SiS2 (P42/nmc); TASK; excess of the minimum direct energy gap over Eg (DFT, TASK functional) 0.42 eV
Ga4Se3S (P63mc); TASK; excess of the minimum direct energy gap over Eg (DFT, TASK functional) 0.11 eV
MgP₄ (No. 14); TASK; excess of the minimum direct energy gap over Eg (DFT, TASK functional) 0.12 eV
tetragonal ZrOS (No. 129); TASK; excess of the minimum direct energy gap over Eg (DFT, TASK functional) 0.00 eV
Sr₂GeSe₂S₂ (No. 40); TASK; excess of the minimum direct energy gap over Eg (DFT, TASK functional) 0.00 eV
Ag₂CdSnSeS₃ (No. 8); TASK; excess of the minimum direct energy gap over Eg (DFT, TASK functional) 0.00 eV
chalcopyrite CuGaSe2 (I-42d); TASK; excess of the minimum direct energy gap over Eg (DFT, TASK functional) 0.00 eV
BeAl₂SiN₄ (No. 121); TASK; excess of the minimum direct energy gap over Eg (DFT, TASK functional) 0.00 eV
Sr₃MoO₆ (No. 148); TASK; excess of the minimum direct energy gap over Eg (DFT, TASK functional) 0.00 eV
ordered Mg₀.₂Zn₀.₈S (No. 36); TASK; excess of the minimum direct energy gap over Eg (DFT, TASK functional) 0.00 eV
Cd2ZnSe2S (Imm2); TASK; excess of the minimum direct energy gap over Eg (DFT, TASK functional) 0.00 eV
Ag2ZrTe3 (C2/m); TASK; excess of the minimum direct energy gap over Eg (DFT, TASK functional) 0.14 eV
stannite Cu₂ZnGeS₄ (No. 121); TASK; excess of the minimum direct energy gap over Eg (DFT, TASK functional) 0.00 eV
AgCdGaTe₃ (No. 9); TASK; excess of the minimum direct energy gap over Eg (DFT, TASK functional) 0.00 eV
Rb₂SiAs₂ (No. 72); TASK; excess of the minimum direct energy gap over Eg (DFT, TASK functional) 0.48 eV
ordered Mg₀.₂₅Cd₀.₇₅Se (No. 121); TASK; excess of the minimum direct energy gap over Eg (DFT, TASK functional) 0.00 eV